[vdW-DF] SnReS3Se in No. 156: heat of formation = -0.33 eV per atom
[SevenNet-l3i5 (machine-learned potential)] PdNi5Al6 in C2/m, -1.5% biaxial strain in the (010) plane: strain energy = 1.230 meV per atom, average in-plane stress (σ_xx + σ_yy)/2 (tensile > 0) = -0.986 GPa
[r2SCAN+D3(BJ)] Li2Nb4O11 in No. 12 (remark: doubtful): m_h* (harmonic average over directions) = 2.375 m_0
[r²SCAN] Ni3Co3Al2 in P-6m2: magnetic moment per atom = 0.62 μ_B/atom
[GGA-PBEsol] Sr2ZrSnO6 in No. 87, +2.25% biaxial strain in the (001) plane (remark: doubtful): m_h* (harmonic average over directions) = 2.091 m_0
[r²SCAN] Hf4CN3 in No. 221, -1% biaxial strain in the (001) plane: density ρ = 13.83 g/cm^3, average nearest-neighbour interatomic distance = 2.248 Å, shortest N–X distance (X in the first shell) = 2.248 Å, longest N–neighbour distance in the first coordination sphere = 2.280 Å, out-of-plane strain normal to (001) = 0.409 %
[PW91] CaGa2Se4 in No. 82: m_h* (harmonic average over directions) = 1.916 m_0, modulus of rigidity (Hill average) = 13.08 GPa, Hill Young's modulus E_H = 33.78 GPa, elastic stiffness c11 = 64.41 GPa, elastic stiffness c12 = 18.46 GPa
[GGA-PBE] LuAu2 in No. 139 (remark: doubtful): avg. Fermi velocity v_F = 7.238 10⁵ m/s
[GGA-PBEsol] ordered In0.5Al1.5O3 in No. 8: unit cell dimension a = 11.05 Å, lattice parameter b = 2.970 Å, c lattice constant = 6.338 Å, density ρ = 4.836 g/cm^3, average nearest-neighbour interatomic distance = 1.870 Å, angle β between the conventional lattice vectors a and c = 105.6 deg
[GGA-PBEsol] CuTaO3 in No. 167: volume per atom = 10.9 Å³ per atom
[GGA-PBEsol] FeCoMn2 in No. 225: compression modulus = 236 GPa
[GGA-PBEsol] Mg2TlAlCl8 in Cmmm, at 2 GPa: longest Cl–neighbour distance in the first coordination sphere = 2.484 Å, (V − V_0)/V_0 = -10.60 %
[GGA-PBEsol] SiC2 in No. 164, +0.5% biaxial strain in the (0001) plane: out-of-plane strain normal to (0001) = -0.131 %
[DFT-LDA] ordered Sc0.75Al0.25N in No. 12, -1.6% biaxial strain in the (001) plane: volume per atom = 10.0 Å³ per atom
[GGA-PBE] AlB2-type YB2 in No. 191, -2% biaxial strain in the (0001) plane (remark: doubtful): strain energy = 12.03 meV per atom
[PBE+D3(BJ)] trigonal Se in P3221, -0.75% uniaxial strain along [11-20] (remark: without LO-TO splitting): top zone-centre optical mode = 203 1/cm; vs lab value: unstrained Se (trigonal, P3121): highest zone-centre phonon = 237 cm⁻¹ (A1 Raman)